{"compound": "Rb2AgInBr6", "space_group": "Fm-3m", "system": "in the unit cell of Cs2AgInBr6", "method": "GGA-PBEsol", "average nearest-neighbor distance ⟨dNN⟩ [Å]": 2.934, "average nearest-neighbor distance at the 12-coordinate Rb site [Å]": 3.860}
{"compound": "CoTi", "space_group": "Pm-3m", "method": "GGA-PBE", "volume [A^3/atom]": 13}
{"compound": "LaLuO3", "space_group": "P21/m", "method": "MACE-MPA-0+D3(BJ) (machine-learned potential)", "volume [A^3/atom]": 14}
{"compound": "NaCl-type yttrium monoarsenide", "method": "rev-vdW-DF2", "bulk modulus [GPa]": 79}